Simulation summary

gas-phase reaction cyclo[C(CH3)CH2CH2CH2CH] → cyclo[C(CH3)CHCH2CH2CH] + H by r²SCAN+rVV10//PBE0-D3(BJ) (remark: not checked against measurements) → ΔrH(298 K) 328.0 kJ/mol
cyclo[C(CHCH3)CHCHCHCH] adsorbed on the mixed Ru/Si-terminated (110) surface of CsCl-type RuSi by r²SCAN+rVV10//rev-vdW-DF2 (remark: the same calculation in rev-vdW-DF2 missed its lab check) → surface binding energy of the adsorbate, Eb (negative if bound) -1.85 eV, reaction energy of formation from gaseous CH4 and gaseous H2 7.50 eV
α-quartz SiO2(0001) with 9.7 F per nm², band of the Si-F stretch of F bonded to Si (the lower in wavenumber of 2 such; one mode per cell), 1.4 nm² cell by PBEsol → bond length averaged over the stretching bonds 1.583 angstrom
gaseous CrF5, name: chromium pentafluoride by binary-encounter-Bethe (BEB) theory on Hartree-Fock orbitals with an ωB97M-V threshold (remark: not checked against measurements; Hartree-Fock's electronic state may differ from DFT's) → peak value of the total electron ionisation cross-section Q_ion 7.37 Å², electron energy at the ionization cross section maximum 131 eV
3C-SiC (F-43m) containing 1.8×10²¹ cm⁻³ of substitutional As_C (3.7% of the C sublattice), regularly spaced neutral dopants, constrained to the pristine r2SCAN cell, no SO coupling by TASK on r²SCAN geometries (remark: the same calculation in HSE06 missed its lab check) → optical mass for the same number of electrons added to the frozen bands of the undoped host 0.356 m0, rigid-band unscreened plasma energy of the pristine host at equal electron density 2.63 eV
a-InGaZnO (In:Ga:Zn = 2:1:1), In atom (bonded to 6 O; 3.91 Å from the defect) at an O vacancy (charge 0; the missing O was bonded to 1 In, 1 Ga and 1 Zn; nearest metals Ga at 1.5 Å, In at 1.9 Å, Zn at 2.5 Å, Ga at 3.4 Å and Zn at 3.5 Å) by r2SCAN (remark: not checked against measurements; a learned potential made the glass; with the core hole its sign may differ) → In 1s binding energy shift in the initial-state approximation, relative to the In mean in the pristine film 0.37 eV, initial-state ΔBE(In 1s) vs. the same atom without the defect -0.10 eV
ZrO2 (polar orthorhombic, Pca2_1) co-doped with La on 12.5% and Ce on 6.25% of cation sites, with charge-compensating vacancies on 3.12% of the O sublattice, fully relaxed, one Zr26La4Ce2O62 SQS, uniform switching through the tetragonal P4_2/nmc structure by r²SCAN+rVV10 (remark: not checked against measurements; the polar phase is strongly distorted; the reversed state isn't stable) → energy barrier to attain the tetragonal phase 4.7 meV per formula unit
Si–O bond scission in aqueous Si(OH)F2-OSiH3, a molecular model of SiO2, by H2O with the aid of HF, 3 additional explicit water molecules, 1 M etchant, associative mechanism by ωB97M-V/SMD//B3LYP-D4 (remark: this method missed its lab check) → Δ‡G at 25 °C (greatest increase from the reactants or any preceding local minimum) 51.8 kJ/mol, log10 of the pseudo-first-order Eyring rate constant per bond in s⁻¹ at 25 °C and 1 mol/L etchant 3.7, dilute-limit log k at 25 °C (k = second-order Eyring rate constant per bond in M⁻¹ s⁻¹) 3.7
bare Co(0001), ordered monolayer of the thiol C12H23F3S (R-SH → RS* + ½ H2, R = 12,12,12-trifluorododecyl), 3.17 molecules per nm², 1 per cell by optB88-vdW on rev-vdW-DF2 geometries (remark: this kind of calculation missed its lab check; such changes were mostly too negative; noisy by about 0.05 eV) → change in work function after coating (Δφ) -0.93 eV
vacancy of S beside a vacancy of S in the same plane in free-standing monolayer WSSe (Janus 2H) by r²SCAN+rVV10 → preferred charge state when the Fermi level lies at the middle of the band gap 0.00 e
gaseous MoO2Cl2, name: dichlorodioxomolybdenum by ωB97M-V//ωB97X-D3(BJ) → energy change on structural relaxation of the cation after vertical ionization -0.36 eV, negative-ion energy change on relaxing from the neutral's geometry -0.65 eV
an O vacancy near the interface of amorphous Al2O3 on amorphous In3GaZn2O8, 1.1 Å into the amorphous In3GaZn2O8 from interface 1, at a site bonded to 1 Ga + 1 In + 1 Zn by TASK (remark: one site in one model; a metastable level in HSE06; the glass itself may hold the carrier; includes a wider rearrangement of the stack; not converged with the cell's size; the same calculation in HSE06 missed its lab check) → (+1/0) charge transition level above the a-In3GaZn2O8 VBM 2.02 eV